DFT results

When tetragonal mercury cadmium zinc telluride (Hg₂CdZnTe₄) (space group I4̄) is calculated with DFT (PBEsol), the volume is 32.6 Å³/atom.
When orthorhombic sodium aluminum iodide (Na₂AlI₃) (space group Immm) is calculated with DFT-LDA, the volume is 32.1 Å³/atom.
We ran DFT (r2SCAN) on orthorhombic Al₂CNTi₂ (space group Imm2) and found that its density is 3.999 g/cm³, its mean distance to the nearest neighbour is 2.022 Å, its lattice constant a is 3.978 Å, its lattice constant b is 4.179 Å, its lattice constant c is 8.779 Å and its mean distance from the Al site to its 3 nearest neighbours is 2.007 Å.
We ran DFT (r2SCAN) on tetragonal intermetallic HfTi₂Ru (space group P4/mmm) and found that its energy of formation is -0.37 eV/atom.
When orthorhombic GeSi₄Sn (space group Imm2) is calculated with DFT (r2SCAN), the volume is 22.7 Å³/atom.
We ran DFT (r2SCAN) on tetragonal intermetallic Ti₂NbWAl₂ (space group I4mm) and found that its energy of formation is -0.28 eV/atom.
We ran DFT (PBEsol) on orthorhombic intermetallic V₆MoRh (space group Cmmm) and found that its phonon-limited resistivity at 300 K is 13.7 μΩ cm.
When Na4AuIBrCl (space group P2/m) is calculated with PBE0, the theoretical smallest direct gap is 3.524 eV.
When SiTeS (space group I212121) is calculated with GLLB-SC, the hole mass (harmonic mean over directions) is 0.796 m_e.
When tetragonal magnesium yttrium zirconium nitride (MgY₂ZrN₄) (space group I4̄2m) is calculated with r²SCAN+D3(BJ)-ATM, the energy of formation is -1.56 eV/atom.
We ran DFT (r2SCAN) on CaCrMnP2 (space group I-4m2) (+3% biaxial strain in the (100) plane, other dimensions held) and found that its density of states within about 0.2 eV of the Fermi level is 0.511 states/eV per atom, its spin polarisation near the Fermi level is -24.45 % and its largest spin moment on one atom is 2.749 μB.
When Ca2MgSi3 (space group R-3m) is calculated with hybrid DFT (HSE06), the density of states within about 0.2 eV of the Fermi level is 0.156 states/eV per atom, the shear modulus (Hill average) is 46.20 GPa, the Young's modulus (Hill average) is 110.0 GPa, the elastic constant C11 is 117.3 GPa, the elastic constant C12 is 17.21 GPa and the elastic constant C13 is 23.01 GPa.
We ran PET-OMat-S (machine-learned potential) on orthorhombic Be₂CdS₂Se (space group Cmc2₁) (remark: without LO-TO splitting) and found that its top optical phonon is 543 cm-1.
When rhombohedral BFSe (space group R3m) is calculated with r²SCAN+D3(BJ) (remark: doubtful: two programs disagree under rev-vdW-DF2), the mean lattice thermal conductivity at 300 K is 16.97 W/(m K), the lattice thermal conductivity across the c axis at 300 K is 24.61 W/(m K), the lattice thermal conductivity along the c axis at 300 K is 1.691 W/(m K) and the mean lattice thermal conductivity at 300 K with a single isotope of each element is 17.42 W/(m K).
When cubic GeMg₄O₈Si (space group F4̄3m) is calculated with SCAN, the hole mass (harmonic mean over directions) is 2.115 m_e and the energy of mixing from Mg2SiO4 and Mg2GeO4 in the Fd-3m structure is 6.204 meV/atom.
When TiS (space group P-6m2) is calculated with SCAN, the density of states within about 0.4 eV of the Fermi level is 0.268 states/eV per atom.